First-principles data

* F on O's site in amorphous In-Ga-Zn oxide (In:Ga:Zn = 1:3:2), mean over sites: DD-PBE0 (remark: a learned potential made the glass; not checked against measurements) ΔE_rxn of O vacancy filling (½F2 reference, charge 0 → +1, E_F = E_C, negative when favored) -3.48 eV, ΔE_rxn of O vacancy filling (½F2 reference, charge +2 → +1, E_F = E_C, negative when favored) -5.15 eV
* yttrium-doped wurtzite GaN (8.33% of cation sites), (0001) film, -2% epitaxial strain, one Ga44Y4N48 SQS supercell: DFT (LDA) (remark: the same calculation in r2SCAN+rVV10 missed its lab check) high-frequency relative permittivity ε_∞ perpendicular to c 5.78, high-frequency dielectric constant parallel to the c axis 6.08
* aqueous [Ba(C6H4O2)(H2O)7], capped square antiprismatic, singlet, ligand bound by 2 phenolic O; ligand, in any protonation state: catecholate: B3LYP-D4/C-PCM with 12 explicit outer waters mean bond length from Ba to the ligand's phenolic O 2.855 Å, Ba–water bond distance (avg.) 2.916 Å, H-bond count with outer waters (solute as donor) 11, number of H-bonds accepted from outer-shell waters 9
* a-Si3N4 with an areal density of 4.3 per nm² for NH2 and 4.3 per nm² for NH, reaction NH2* + APTES → C9H22NO3Si* + NH3 (APTES = (3-aminopropyl)triethoxysilane), in-plane cell area 1.16 nm², pressure of the gas 10 Pa: transition-state theory on optB88-vdW//r²SCAN+rVV10 (remark: r2SCAN+rVV10 missed its lab check on sticking probabilities; crowded by its periodic images; its edge-sharing tetrahedra may be unusually reactive; one patch of a glass that a learned potential made; the slab has a lower form; with estimated vibrations) common logarithm of the forward reaction rate coefficient (per second, from the adsorbed state) at 250 °C -1.3
* gas-phase dissociative ionization e⁻ + AuMe(N2) → AuMe + N2⁺ + 2 e⁻: CCSD(T)//ωB97X-D3(BJ) (remark: not checked against measurements) 0 K thermochemical limit for the reaction 16.10 eV
* reaction Al(EtCp)I* → AlI* + (EtCp)* on Al/Ni-terminated NiAl(110): harmonic transition-state theory on optB88-vdW//rev-vdW-DF2 (remark: the same calculation in rev-vdW-DF2 missed its lab check on barriers) log₁₀ of the forward rate constant k_f (s⁻¹) at 200 °C 6.0, log₁₀ of the forward rate constant k_f (s⁻¹) at 300 °C 7.1, log₁₀ of the forward rate constant k_f (s⁻¹) at 400 °C 7.9, 300 °C reverse rate constant per site at unit coverages, log10(k/s⁻¹) 11.5
* a free-standing (-111) film of 5 cation layers cut from monoclinic (P21/c) ZrO2, with 1 × (O added as a peroxide) on each face per 44 Å² cell: r²SCAN+rVV10 (remark: not checked against measurements) avg. bond length of surface O (CN = 2) 1.98 Å, average Bader charge of 2-fold coordinated surface O -1.20 e, avg. bond length of surface O (CN = 3) 2.11 Å, average Bader charge of 3-fold coordinated surface O -1.32 e, avg. bond length of surface O (CN = 4) 2.22 Å, average Bader charge of 4-fold coordinated surface O -1.36 e
* monoclinic HfO2, hafnium–oxygen divacancy, charge -3, spin 1/2, on the O site with 3 Hf at a mean 2.08 Å, about C1 symmetry, nucleus: Hf with 7 O at 2.05 to 2.25 Å, 3.37 Å from the atom with the most spin: r²SCAN on HSE06 geometries (remark: hardly checked against measurements for such a metal; the orbital term is left out, and may be large; the isotropic part lacks core polarization) isotropic component of the ¹⁷⁷Hf hyperfine tensor 22.2 MHz, axial hyperfine constant b of hafnium-177 with A∥ = a + 2b -0.50 MHz
* isolated neutral Y–Ru diatomic system, spin-polarized (unrestricted), lowest state found: scalar-relativistic r²SCAN net number of unpaired spins at a separation of 0.8 Å 1, net number of unpaired spins at a separation of 0.9 Å 1, net number of unpaired spins at a separation of 1 Å 1, net number of unpaired spins at a separation of 1.1 Å 1, net number of unpaired spins at a separation of 1.2 Å 1, net number of unpaired spins at a separation of 1.3 Å 1
* electron attachment to an isolated Ir(O2CH)2 molecule with dissociation into neutral Ir(O2CH) and the O2CH⁻ anion: r²SCAN-D4//ωB97X-D3(BJ) (remark: not checked against measurements; a ground state's spin is unsure) 0 K thermochemical limit for the reaction 1.72 eV
* polar orthorhombic (Pca21) ZrO2 with Y on 12.5% of the cation sites and F on 6.25% of the anion sites, stress-free, one quasi-random Zr28Y4O60F4 cell, uniform polarization reversal with the polar and spacer layers swapping roles: r²SCAN+rVV10 mean anion displacement between the two polarization states, relative to the cations 0.551 Å, average effective charge carried by an anion during switching -1.91 e
* reaction H2* + I* → HI* + H* on Si-terminated hexagonal MoSi2(10-11): harmonic transition-state theory on RPBE//rev-vdW-DF2 (remark: DFT didn't follow the whole path) 300 °C reverse rate constant per site at unit coverages, log10(k/s⁻¹) 8.3
* amorphous In-Ga-Zn oxide (In:Ga:Zn = 3:1:1), In atom (neighbours O at 2.04, 2.06, 2.11 and 2.18 Å; nearest metal Ga at 3.06 Å; 2.29 Å from the defect) at an O vacancy (charge +1; the missing O was bonded to 2 In, 1 Ga and 1 Zn; nearest metals Ga at 1.6 Å, In at 2.2 Å, In at 2.3 Å, Zn at 2.6 Å and Ga at 3.2 Å): HSE06 on r²SCAN geometries (remark: not checked against measurements; a learned potential made the glass; the structure isn't a minimum in HSE06; it may ionize in a larger cell; this method's Ga and In couplings were 30 to 70% too small in two measured radicals; the isotropic part lacks core polarization; this form is never the stable one in HSE06) ¹¹⁵In isotropic hyperfine coupling constant 263 MHz, weakest principal hyperfine coupling to the indium-115 nucleus 255 MHz, A_mid(¹¹⁵In) (hyperfine principal value of intermediate magnitude) 257 MHz, ¹¹⁵In A-tensor principal value (largest by absolute value) 277 MHz
* dried a-SiO2 with strained, exposed Si atoms and 1.4 free OH groups per nm², N atom (bonded to H and 2 C, and to Si of the surface) of intact adsorbed HNMe2, 0.69 nm⁻² coverage: PBEsol ΔSCF on r²SCAN+rVV10 geometries (remark: its lab check passed, but had no case like this; one small patch, and a learned potential made the glass; the surface is metastable, as it has a lower form) N 1s core-electron binding energy (CEBE) from the adsorbate-free substrate's vacuum level on a scale anchored to one measured line 407.50 eV
* Sb on Ga's site in free-standing monolayer GaS: r²SCAN+rVV10+SOC (remark: such values missed their lab check) transition level ε(+2/+1) measured from the VBM 0.10 eV, transition level ε(+2/+1) measured down from the CBM 2.71 eV, absolute (+2/+1) transition level (vacuum level = 0) -6.39 eV, transition level ε(+1/0) measured from the VBM 0.76 eV, transition level ε(+1/0) measured down from the CBM 2.04 eV, absolute (+1/0) transition level (vacuum level = 0) -5.73 eV
* Cl-loss channel forming SnH3⁻ in DEA to gaseous SnH3Cl: PBE0-D3(BJ)//ωB97X-D3(BJ) (remark: not checked against measurements) 0 K thermochemical limit for the reaction 2.09 eV